Simulation summary

We ran r2SCAN on ruthenium monosilicide in Pm-3m (tensile loading in the [110] direction, uniaxial stress state) (remark: past the first instability in r2SCAN) and found that its length of the most stretched Ru–Si bond at 22.5% tensile strain is 2.907 Å, its length of the most stretched Ru–Si bond at 25% tensile strain is 2.951 Å, its length of the most stretched Ru–Si bond at 27.5% tensile strain is 2.996 Å and its length of the most stretched Ru–Si bond at 30% tensile strain is 3.041 Å.